DFT results

## K2ZrSi3O9 (P63/m)
r²SCAN results
ΔEf: -3.06 eV atom⁻¹
experiment: formation enthalpy = -4569.9 kJ/mol (wadeite, 298 K, drop-solution calorimetry)

## NaYIrO4 (Amm2)
r²SCAN results
remark: the magnetic order is undecided
maximum local moment m_max: 0.53 μB
net magnetization: 0.03 T
magnitude of the spin polarization at the Fermi level: 13 %
magnetic energy difference ΔE = E_other − EFM (lowest-energy other order): -1 meV per magnetic atom

## 1T-ZrSe2 (P-3m1)
r2SCAN+D4 results
volume: 26.1 A^3/atom

## Sc2Hf2N3 (C2/m), (201) surface
r²SCAN results
surface energy σ: 1.97 J/m^2

## Mg2Ga2Te5 (C2)
HSE results
calculated minimum direct energy gap: 2.26 eV
calculated Eg^SOC: 2.01 eV
volumetric mass density: 4.59 g/cm^3
ΔE vs. competing phases: 24 meV per atom

## Ti2SnO6 (P42/mnm)
r2SCANh, of the electrons alone, at long wavelengths results
linear birefringence: 0.141
refractive index (RI): 2.322

## ZnHfN2 (Pna21), (110) surface plane
r²SCAN results
remark: may be polar
surface energy σ: 1.80 J/m^2

## SiSe2 (P-3m1)
Boltzmann equation in r2SCAN+rVV10 results
r2SCAN BTE coherent share of κ_lat at 300 K: 0.69 %
ratio of maximum to minimum directional lattice thermal conductivity at 300 K from the Boltzmann transport equation with the r2SCAN functional: 8.88
lowest directional κL at 300 K (r2SCAN+vdW): 2.177 W/(m K)
r2SCAN+vdW average phonon linewidth-to-frequency ratio at 300 K: 2.4 %
directionally averaged lattice thermal conductivity κL at 300 K from the r2SCAN phonon BTE: 13.62 W/(m K)

## TiFe14Al (Cmmm)
r2SCAN+DMFT at 600 K with a fixed double counting results
relative change in ρ at one-tenth of the assumed scattering rate: 8 %
DMFT-calculated S²/ρ in the PM phase at 600 K: 0.2 μW/(cm K²)
electronic thermal conductivity κe in the paramagnetic state at 600 K from DMFT: 14.2 W/(m K)

## Ti3Nb3Sn2 (R32), no spin
r²SCAN results
shear modulus G: 21.8 GPa
Young modulus: 62.2 GPa

## CsPbLaF6 (P3)
r²SCAN results
total magnetic moment per atom: 0.00 Bohr magnetons per atom

## Cu5O2(PO4)2 (P-1)
r2SCAN+U results
ΔEf: -1.54 eV atom⁻¹

## MgSiO3 (P-1)
r²SCAN results
ε(0): 10.4
experiment: MgSiO3 (enstatite, Pbca): static permittivity = 8 (typical rounded value, at MHz to GHz)

## V4O9 (Pnma)
r2SCAN+U results
bulk modulus K: 116 GPa

## Sc3Ir3Ge2B (P-62m)
r²SCAN results
volume: 15.1 A^3/atom

## V5B6 (Cmmm)
phonons alone in r2SCAN, at 300 K results
electron mean free path λ at 300 K (r2SCAN, with any SOC correction): 10.2 nm
phonon-limited electrical resistivity at 300 K (r2SCAN, including any spin-orbit correction): 12.57 uOhm cm

## ScHf3N4 (Cmmm), (021) surface plane
r²SCAN results
surface energy σ: 1.66 J/m^2

## NaGeIO6 (P312)
r²SCAN results
bulk modulus K: 72 GPa

## PbPr2O2 (I4/mmm)
r2SCAN, with independent particles results
extinction coefficient κ of the film at a wavelength of 365 nm: 1.42
n (film, λ = 365 nm): 2.91

## BaSrLuBiO6 (F-43m), (110) surface plane
r²SCAN results
surface energy σ: 1.14 J/m^2

## CuSb3 (R-3m)
the Boltzmann equation for a metal (r2SCAN, scaled by Ziman's formula, with PBEsol's spin-orbit correction) results
phonon-limited electrical resistivity at 77 K from the Ziman formula: 4.63 uOhm cm

## Cd3CoFe8O16 (P-4m2)
r2SCAN+U results
remark: without scattering by spins
a-axis lattice thermal conductivity κ_lat at 300 K (r2SCAN+U, phonon BTE): 8.13 W/(m K)
r2SCAN+U phonon thermal conductivity in the b direction at 300 K from the Boltzmann transport equation: 8.13 W/(m K)
c-axis lattice thermal conductivity at 300 K from the Boltzmann transport equation with r2SCAN+U: 8.19 W/(m K)
lattice thermal conductivity along the most conductive direction at 300 K (BTE, r2SCAN+U): 8.19 W/(m K)
κl,avg (300 K, isotopically pure, BTE, r²SCAN+U): 8.23 W/(m K)

## Ca4AsCl5 (Cmmm)
r2SCANh results
total magnetic moment per atom: 0.00 Bohr magnetons per atom

## Li2CeP2 (P-3m1)
r2SCAN+rVV10 results
bulk modulus K: 59 GPa